{"formula": "P42/nmc tetragonal Hf0.5Zr0.5O2:(Sc,F), Sc on 3.12% of cation sites, F on 1.56% of anion sites", "case": "stress-free, one quasi-random Zr16Hf15ScO63F cell", "xc": "r2SCAN+rVV10", "ECN(Sc)": 6.1, "d_mean(Sc), bond length [Å]": 2.126, "ECN(Hf)": 6.6, "d_mean(Hf), bond length [Å]": 2.140, "ECN(Zr)": 6.7, "d_mean(Zr), bond length [Å]": 2.154}
{"formula": "Sc-doped tetragonal (P42/nmc) ZrO2 with Sc on 12.5% of cation sites and compensating vacancies on 3.12% of O sites", "case": "clamped to the polar phase's (001) plane at 0% biaxial strain, in its own lowest orientation, one quasi-random Zr28Sc4O62 cell", "xc": "r2SCAN+rVV10", "ECN(Sc)": 5.8, "d_mean(Sc), bond length [Å]": 2.132, "ECN(Zr)": 6.6, "d_mean(Zr), bond length [Å]": 2.152, "ECN(O)": 3.4, "d_mean(O), bond length [Å]": 2.150}
{"formula": "Sc-Mo co-doped m-Hf0.5Zr0.5O2 (P21/c), 12.5 cat% Sc and 6.25 cat% Mo", "case": "stress-free, one quasi-random Hf13Zr13Sc4Mo2O64 cell", "xc": "r2SCAN+rVV10", "ECN(Sc)": 6.5, "d_mean(Sc), bond length [Å]": 2.146, "ECN(Hf)": 6.7, "d_mean(Hf), bond length [Å]": 2.124, "ECN(Zr)": 6.6, "d_mean(Zr), bond length [Å]": 2.134}
{"formula": "polar o-Hf0.5Zr0.5O2 with 12.5% of the cations replaced by Sc and 3.12% of the O sites left vacant as compensation", "case": "clamped to the polar phase's (111) plane at 0% biaxial strain, in its own lowest orientation, one quasi-random Hf14Zr14Sc4O62 cell", "xc": "r2SCAN+rVV10", "ECN(Sc)": 6.2, "d_mean(Sc), bond length [Å]": 2.137, "ECN(Hf)": 6.6, "d_mean(Hf), bond length [Å]": 2.127, "ECN(Zr)": 6.5, "d_mean(Zr), bond length [Å]": 2.139}